{"compound": "(2×1) Si(100) with Cl on every dimer atom, one each", "system": "etch step (*O)2(*SiCl)SiCl + HCl(g) → (*O)2SiCl2 + *SiHCl (HCl breaking the Si-Si dimer bond; O inserted in two of its back bonds), 1.18 nm² cell", "method": "RPBE//r2SCAN+rVV10", "remark": "r2SCAN+rVV10 missed its lab check on barriers", "activation barrier relative to the adsorbed state [eV]": 2.29, "transition state energy with respect to the separated reactants [eV]": 2.33, "reverse barrier [eV]": 2.01, "overall barrier height, max(Ej − Ei) for state j after state i [eV]": 2.33}
{"compound": "amorphous SiO2 with 4.1 OH per nm²", "system": "etch step (*O)3Si(OH) + HF(g) + H2O(g) → (*O)3SiF + H2O(g) + H2O(g) (HF replacing OH, with H2O as the proton's relay), at a site where one Si atom starts bonded to O at 1.59, O at 1.61, O at 1.64, O at 1.65 Å, 1.45 nm² cell", "method": "HSE06-D3(BJ)//r2SCAN+rVV10", "remark": "r2SCAN+rVV10 missed its lab check on barriers; one patch of a glass that a learned potential made; one site of one small amorphous model; the surface is metastable, as it has a lower form", "activation barrier relative to the adsorbed state [eV]": 1.33, "transition state energy with respect to the separated reactants [eV]": 0.03, "reverse barrier from an intermediate [eV]": 1.02}
{"compound": "H-terminated Si0.5Ge0.5(001)-(2×1), pseudomorphically strained to Si (−2.0%)", "system": "reaction SiCl2(g) + H* → SiHCl2* (insertion in a surface bond) at a surface Si atom, 2.36 nm² cell", "method": "ωB97M-V//r2SCAN+rVV10", "remark": "not checked against measurements; one random arrangement of the alloy", "activation barrier relative to the adsorbed state [eV]": 0.86, "ETS relative to separated reactants [eV]": 0.29, "reverse barrier [eV]": 2.09, "overall kinetic barrier (largest cumulative energy climb between any state and a later one) [eV]": 0.86}